The (0001) surface of Mg3Ni2In2 (R-3m) (13.9 Å film) was studied in LDA (remark: doubtful: it includes the strain energy of another functional's geometry), where its E_surf equals 1.02 J m-2.

Within r2SCAN, the (110) surface of La8Zn (I4/mmm) (22.6 Å film) is found to have an E_surf of 0.68 J m-2.

Within PBEsol, a (11-20) slab of BaPd2Au (R-3m) (film 11.6 angstroms in thickness) is found to have an E_surf of 1.01 J m-2.

Within PBEsol, a (11-20) slab of AuAg (P-6m2) (film 4.3 angstroms in thickness) is found to have an E_surf of 1.19 J m-2.

Within SevenNet-l3i5 (machine-learned potential), a (010) slab of CrRh5 (Cmmm) (film 5.6 angstroms in thickness) is found to have an E_surf of 2.15 J m-2.

Within PBEsol, a (010) slab of Ta3MoAs3P (Cm) (film 5.0 angstroms in thickness) is found to have an E_surf of 2.58 J m-2.

The (010) surface of Nb2Te3 (P21/m) (5.4 Å film) was studied in PBEsol, where its E_surf equals 0.73 J m-2.

A (100) slab of CaMgP (I4/mmm) (film 4.1 angstroms in thickness) was studied in HSE06 (remark: doubtful: it includes the strain energy of another functional's geometry), where its E_surf equals 0.79 J m-2.

A (100) slab of Ag8Sb (I4/mmm) (film 8.7 angstroms in thickness) was studied in PET-OMat-S (machine-learned potential), where its E_surf equals 0.79 J m-2.

Within PET-OMAD-S (machine-learned potential), a (110) slab of Zr2NbIn (P4/mmm) (film 12.4 angstroms in thickness) is found to have an E_surf of 1.61 J m-2.

The (110) surface of Sc2Zr2Ag (I4/mmm) (4.5 Å film) was studied in PBEsol, where its E_surf equals 1.32 J m-2.

Within r2SCAN, a (100) slab of Y2Ag2Sn (P4/mbm) (film 15.2 angstroms in thickness) is found to have an E_surf of 1.10 J m-2.